Computed values

According to SCAN+rVV10, Li2PbGeS3Se in Cc (remark: doubtful: it includes the strain energy of another functional's geometry) has a ΔE relative to the Cm ordered structure (50% unlike pairs) of 0.843 meV/atom.